DFT results

Q: What does r2SCAN+rVV10 give for the band of the skeletal bend at C bonded to three C and Hf (mixed with the skeletal bend at CH bonded to two C and Hf; 2 modes per cell) at the reacting site after the step O-H* + Hf(MeCp)2Me(OMe) → O-Hf(MeCp)2Me* + MeOH on α-cristobalite SiO2(101) with 4.9 single silanols per nm² (1.6 nm² cell) (remark: the product may have lower forms)?
A: The contrib. of named motion to band is 55 %.